DFT results

- Ta3Cu2Al3 (P3m1), (11-20) surface, 10.9 Å film: HSE06 (remark: doubtful: it includes the strain energy of another functional's geometry) surface energy 1.79 J/m2
- HfZrAg (110) (P4/mmm), film 4.5 angstroms in thickness: HSE06 calculated band gap 0.00 eV